crystal & symmetry & system & theory & result \\
\hline
Ni$_6$AgBi & #123 & - & HSE06 & near-Fermi-level density of states (DOS, window half-width ≈ 0.4 eV) 0.365 states/eV per atom; spin polarisation in the vicinity of the Fermi level -36.28 %; highest spin magnetic moment among all atomic sites 0.698 μ_B \\
Cu$_7$Al & #225 & - & HSEsol & near-Fermi-level density of states (DOS, window half-width ≈ 0.4 eV) 0.214 states/eV per atom \\
BaPt$_4$Si$_4$ & #87 & point defect La$_{Ba}$, 1-in-4 replacement & OFR2 & near-Fermi-level density of states (DOS, window half-width ≈ 0.4 eV) 0.319 states/eV per atom \\
LaNiN & #131 & - & MS0 & near-Fermi-level density of states (DOS, window half-width ≈ 0.4 eV) 0.343 states/eV per atom \\
ordered TaMoS$_{1.5}$Se$_{2.5}$ & #156 & neutral point defect Ta$_{Mo}$ (site 2 of 2), 36 atoms/cell & optB88-vdW & near-Fermi-level density of states (DOS, window half-width ≈ 0.4 eV) 0.482 states/eV per atom \\
Au3Cu5Sn8 & P-3m1 & - & LDA & near-Fermi-level density of states (DOS, window half-width ≈ 0.4 eV) 0.349 states/eV per atom \\
HfIrAl2 & Cmcm & Ru substituting for Ir, 1 in 8 & r2SCAN+rVV10 & near-Fermi-level density of states (DOS, window half-width ≈ 0.4 eV) 0.466 states/eV per atom \\
T′-La$_2$CuO$_4$ & #139 & point defect Na$_{La}$, 1-in-10 replacement & HSE12 & near-Fermi-level density of states (DOS, window half-width ≈ 0.4 eV) 0.257 states/eV per atom \\
Y$_4$Se$_3$O$_2$ & #12 & - & LDA & near-Fermi-level density of states (DOS, window half-width ≈ 0.4 eV) 0.332 states/eV per atom \\
V$_2$MoRu$_3$ & #123 & - & LDA & near-Fermi-level density of states (DOS, window half-width ≈ 0.4 eV) 1.119 states/eV per atom \\
Sc$_4$Au$_2$CuGa & #166 & - & HSE06 & near-Fermi-level density of states (DOS, window half-width ≈ 0.4 eV) 0.484 states/eV per atom \\
Zr2MnZn & P4/mmm & neutral Mn vacancy, 32-atom cell & r²SCAN & near-Fermi-level density of states (DOS, window half-width ≈ 0.4 eV) 0.757 states/eV per atom \\